Computed values

HSE06 on r2SCAN geometries gives an O atom (bonded to 1 In, 1 Ga and 1 Zn; 2.92 Å from the defect) at interstitial H (charge +1; as a hydroxyl; nearest metals Ga at 2.5 Å, Zn at 2.5 Å, Zn at 2.5 Å, Zn at 2.6 Å and Zn at 2.9 Å) in amorphous In-Ga-Zn-O (In:Ga:Zn = 1:1:4) (remark: such values missed their lab check; a learned potential made the glass) a quadrupole coupling C_Q of ¹⁷O of -4.15 MHz.

DD-RSH-CAM predicts that the point defect B_Hf in baddeleyite-type hafnia (remark: this method missed its lab check) has a transition level above valence band (+3/0) of 1.60 eV, a transition level below conduction band (+3/0) of 5.18 eV, a transition level above valence band (0/-1) of 1.72 eV and a transition level below conduction band (0/-1) of 5.06 eV.

rev-vdW-DF2//r2SCAN+rVV10 gives B2H6 on mono-H-terminated Si(100)-(2×1), both dimer atoms carrying one H each (adsorbed without dissociation, 0.85/nm²) (remark: not checked against measurements) an adsorption energy (negative if bound) of -0.20 eV.

optB88-vdW//rev-vdW-DF2 predicts that the reaction SiH3N(CH3)2* → SiH2N(CH3)2* + H* on W(110) (remark: the same calculation in rev-vdW-DF2 missed its lab check; it probably has a faster way to split) has an activation barrier from the adsorbed reactant of 0.09 eV and an energy of the transition state relative to the gas-phase reactant of -3.02 eV.

r2SCAN on HSE06 geometries predicts that the point defect Fe_In in cubic indium(III) oxide (charge +1, spin 2, on the In site with 6 O at a mean 2.19 Å, about C2 symmetry, nucleus: In with 6 O at 2.12 to 2.29 Å, 3.33 Å from the atom with the most spin, mean of 2 alike) (remark: the sign means little, as η is near 1) has a quadrupole coupling eQVzz/h of ¹¹⁵In of 116 MHz.

HSE06-D3//r2SCAN+rVV10 predicts that C2H2(ads) on Si0.5Ge0.5(100)-(2×1)-H, with two H per dimer, one on each atom (coverage 0.82 per nm², reacted: 1 of its C on 1 Ge, 1 of its C on 1 Si, inserted into a surface bond, and in the surface 1 Ge-Si bond opened) (remark: not checked against measurements; one random arrangement of the alloy; other products may be lower) has a reactive adsorption energy from the gas (negative if exothermic) of -2.01 eV.

r2SCAN+rVV10 gives a surface O atom (bonded to 2 Ti and 4 Sr; 2.0 Å below the surface's top heavy atom; one of 16 alike) of bare tetragonal SrTiO3(001), SrO-ended (remark: the real surface's full reconstruction is left out) a bond length O-Ti of 1.95 Å, a shortest bond length O-Sr of 2.56 Å and a longest bond length O-Sr of 2.82 Å.

DFT (LDA) predicts that polar o-HfO2 co-doped on the cation sublattice with Al (12.5%) and Ta (12.5%) (cell and ions relaxed to zero stress, single Hf24Al4Ta4O64 SQS cell) (remark: not checked against measurements) has a theoretical band gap (counting any defect levels) of 3.56 eV.

HSE06 on r2SCAN+rVV10 geometries predicts that lithium and zirconium co-doped GaN, rocksalt phase, at 2.08% and 4.17% of the cation sites, respectively (cell and ions relaxed to zero stress, single Ga45Zr2LiN48 SQS cell) (remark: not checked against measurements) has a highest filled level relative to the wurtzite phase's (aligned at the anions) of -0.21 eV and a lowest empty level relative to the wurtzite phase's (aligned at the anions) of -1.19 eV.

DFT-r2SCAN gives a Zn atom (bonded to 3 O; 3.64 Å from the defect) at an O vacancy (charge 0; the missing O was bonded to 1 In and 1 Ga; nearest metals In at 1.6 Å, Ga at 1.6 Å, In at 3.2 Å, Zn at 3.6 Å and Ga at 3.8 Å) in amorphous InGaZnO4 of low density (4.75 g/cm³) (remark: not checked against measurements; a learned potential made the glass; with the core hole its sign may differ) an initial-state Zn 1s binding-energy shift (relative to its element's mean in the defect-free film) of 0.41 eV and an initial-state Zn 1s binding-energy shift (relative to the same atom without the defect) of 0.09 eV.

DFT-PBEsol gives the antipolar Pbca phase of Hf0.5Zr0.5O2 (ε_xx = ε_yy = 0% referred to the polar phase's (111) plane, this phase's own lowest-energy orientation, one SQS realization, Hf16Zr16O64) (remark: not checked against measurements) a theoretical band gap of 3.95 eV.

DFT-HSE06 predicts that the point defect As_i in normal spinel magnesium aluminate has a distance from the As atom to its nearest neighbour, O (charge +5) of 1.81 Å, a distance from the As atom to its nearest neighbour, O (charge +3) of 1.80 Å, a distance from the As atom to its nearest neighbour, O (charge +2) of 1.78 Å, a distance from the As atom to its nearest neighbour, O (charge +1) of 1.81 Å, a distance from the As atom to its nearest neighbour, O (charge 0) of 1.77 Å and a distance from the As atom to its nearest neighbour, O (charge -1) of 1.83 Å.